Calculated properties

Formula, Space group, System, Method, Result, experimental value
CrPdOSe, "Pm, monoclinic", +3% uniaxial deformation along [100], SCAN, DOS within ~0.4 eV of EF 0.463 states/eV per atom; highest spin moment of any atom 2.706 Bohr magnetons, -
ordered Cd₀.₅Zn₀.₅F₂, -, two-dimensional crystal, HSE06@PBE, calculated E_gap 6.36 eV, -
rhombohedral bismuth ferrite, -, under biaxial strain of +1.2% in the (0001) plane, PBEsol, lattice parameter a 5.612 Å; c-axis length 13.50 Å; density 8.468 g/cm3; nearest-neighbor distance averaged over all atoms 2.017 Å; d_min(O–first shell) 1.946 Å; longest center-to-vertex distance in the O coordination polyhedron 2.464 Å, "unstrained BiFeO3 (rhombohedral R3c): density 8.33 g/cm³ (powder, X-ray density, XRD Rietveld); unstrained BiFeO3 (rhombohedrally distorted perovskite, R3c): a = 5.579, c = 13.869 Å (ceramic, 298 K)"
MoSiC2, P3m1, +3% uniaxial strain along [0001], PBEsol, calculated E_gap 0.00 eV, -